| Formula | Space group | Method | Bulk modulus B [GPa] | observed |
|---|---|---|---|---|
| wurtzite InSb | P63mc | DFT-LDA | 46 | InSb (zincblende, F-43m): bulk modulus 47 GPa |